At the PBEsol on HSE06 geometries level, the (Ga_Si–Ga_Si) defect complex in alpha-quartz silicon dioxide (charge -1, spin 1/2, about C1 symmetry, nucleus: Ga with 4 O at 1.77 to 1.92 Å, part of the defect, 1.92 Å from the atom with the most spin) (remark: the isotropic part lacks core polarization) shows an A_iso(⁶⁹Ga) of -77.3 MHz and an axial hyperfine coupling constant b of ⁶⁹Ga (with A∥ = a + 2b) of -1.78 MHz.

According to r2SCAN on HSE06 geometries, the (Zn_Ga–Zn_Ga) defect complex in gallium(III) nitride (GaN) (charge -1, spin 1/2, about Cs symmetry, nucleus: Ga with 4 N at 1.93 to 1.95 Å, 1.93 Å from the atom with the most spin) (remark: the isotropic part lacks core polarization; in a test radical the isotropic part was over 25% off the all-electron value) has an A_iso(⁶⁹Ga) of -75.5 MHz and an axial hyperfine coupling constant b of ⁶⁹Ga (with A∥ = a + 2b) of -1.89 MHz.